regular Si-Si bond near the SiO2/relaxed Si0.5Ge0.5(001) interface, 0.7 Å into the Si0.5Ge0.5 from interface 2, total charge +1, reaction: Si-H-Si → Si-Si + H on a nearby anion / r2SCAN + harmonic transition-state theory (remark: one path at one site in one model; the products have a lower arrangement; only H's modes are counted; no tunnelling; not checked against measurements) / ratio of reverse rate constants for H and D, k_r(H)/k_r(D), at 125 °C: 4.4 / ratio of reverse rate constants for H and D, k_r(H)/k_r(D), at 400 °C: 2.5
an O vacancy near the interface of amorphous SiO2 on amorphous InGaZnO4, 0.8 Å into the amorphous InGaZnO4 from interface 1, total charge +2, reaction: among the atoms of H in the O vacancy + H on a nearby anion, a step that breaks Zn-O, Zn-O, O-H and Si-H and forms Ga-O, Zn-O, Zn-O, O-H and Si-H / r2SCAN + harmonic transition-state theory (remark: one path at one site in one model; a more direct path may be much lower; an end point may not be fully relaxed; only one step of a longer route, starting from an intermediate; only H's modes are counted; no tunnelling; not checked against measurements) / ratio of reverse rate constants for H and D, k_r(H)/k_r(D), at 125 °C: 2.9 / ratio of reverse rate constants for H and D, k_r(H)/k_r(D), at 400 °C: 1.7
SiO2 on fully strained Si0.75Ge0.25(110) (a_∥ = a_Si), Si dangling bond (backed by three Si, a centre of the Pb family) near the interface, 0.9 Å into the Si0.75Ge0.25 from interface 1, total charge 0, reaction: Si• + NH3 → Si-NH2 + H / r2SCAN + harmonic transition-state theory (remark: one path at one site in one model; the bonds that change differ from those named; the released atom ends up bonded, not free; the products have a lower arrangement; only H's modes are counted; no tunnelling; not checked against measurements) / ratio of reverse rate constants for H and D, k_r(H)/k_r(D), at 125 °C: 1.9 / ratio of reverse rate constants for H and D, k_r(H)/k_r(D), at 400 °C: 1.6